Simulation summary

Within r2SCAN meta-GGA, Bi substituting for Pb in PbRu2TiO6 [R3] (1 in 4) is found to have a density of states within about 0.4 eV of the Fermi level of 0.392 states/eV per atom, a spin polarisation near the Fermi level of -71.35 %, a net spin moment of the cell of 7 μB and a largest spin moment on one atom of 0.727 μB.
niobium telluride (Nb<sub>5</sub>Te<sub>4</sub>) [I4/m, no. 87] was studied in HSE06 hybrid DFT, where its density of states within about 0.4 eV of the Fermi level equals 0.443 states/eV per atom.
A neutral hafnium vacancy in ordered Hf<sub>0.5</sub>Ti<sub>0.5</sub>Rh<sub>3</sub> [P4/mmm, no. 123] (periodic cell with 32 atoms) was studied in SOGGA11, where its density of states within about 0.4 eV of the Fermi level equals 0.992 states/eV per atom.
Within r²SCAN+rVV10, RuCu3Al8 [Pm-3m] is found to have a density of states within about 0.4 eV of the Fermi level of 0.366 states/eV per atom.
Within DFT-LDA, a neutral carbon vacancy in hafnium zinc carbide (Hf<sub>2</sub>ZnC) [R-3m, no. 166] (periodic cell with 28 atoms) is found to have a density of states within about 0.4 eV of the Fermi level of 0.473 states/eV per atom.
Within rVV10, tantalum niobium tungsten telluride (TaNb<sub>2</sub>WTe<sub>8</sub>) [Imm2, no. 44] is found to have a density of states within about 0.4 eV of the Fermi level of 0.676 states/eV per atom.
A neutral zinc vacancy (next to 2 Mo and 8 Zn) in Mo-Zn-Al compound Mo<sub>2</sub>Zn<sub>9</sub>Al<sub>3</sub> [P-3m1, no. 164] (periodic cell with 42 atoms) was studied in r2SCAN meta-GGA, where its density of states within about 0.4 eV of the Fermi level equals 0.211 states/eV per atom.
Substitutional tantalum on the tungsten site in W-Rh-Ga compound W<sub>2</sub>Rh<sub>9</sub>Ga [P4/mmm, no. 123] (1-in-8 replacement) was studied in GAM, where its density of states within about 0.4 eV of the Fermi level equals 0.770 states/eV per atom.
the Ir-Pt-Al compound IrPt<sub>2</sub>Al<sub>4</sub> [C2/m, no. 12] was studied in r2SCAN meta-GGA, where its density of states within about 0.4 eV of the Fermi level equals 0.136 states/eV per atom.
Within vdW-DF-C09, Mn9Si2Ge [P-3m1] is found to have a density of states within about 0.4 eV of the Fermi level of 1.451 states/eV per atom, a spin polarisation near the Fermi level of 14.12 % and a largest spin moment on one atom of 2.047 μB.
Within rVV10, a neutral tellurium vacancy (next to 3 Hf) in hafnium platinum telluride (HfPtTe<sub>4</sub>) [P-3m1, no. 164] (periodic cell with 24 atoms) is found to have a density of states within about 0.4 eV of the Fermi level of 0.419 states/eV per atom.
Neutral antisite scandium on the iridium sublattice in Sc-Ir-Co compound Sc<sub>2</sub>IrCo<sub>3</sub> [R-3m, no. 166] (periodic cell with 24 atoms) was studied in HSE06 hybrid DFT, where its density of states within about 0.4 eV of the Fermi level equals 0.695 states/eV per atom.
Cl substituting for B (site 1 of 3) in Ta3W3B4 [Cm] (1 in 12) was studied in GGA-PBEsol, where its density of states within about 0.4 eV of the Fermi level equals 0.390 states/eV per atom.
Substitutional tungsten on the rhodium site in Ti-Rh compound Ti<sub>2</sub>Rh [I4/mmm, no. 139] (1-in-9 replacement) was studied in GGA-PBEsol, where its density of states within about 0.4 eV of the Fermi level equals 0.840 states/eV per atom.
Within r2SCAN meta-GGA, a neutral Ru-on-P antisite in BaRu2BP [I4mm] (25-atom cell) is found to have a density of states within about 0.4 eV of the Fermi level of 0.550 states/eV per atom.
Substitutional indium on the tungsten site in WB (tungsten monoboride) [C2/c, no. 15] (1-in-14 replacement) was studied in HSE06 hybrid DFT, where its density of states within about 0.4 eV of the Fermi level equals 0.298 states/eV per atom.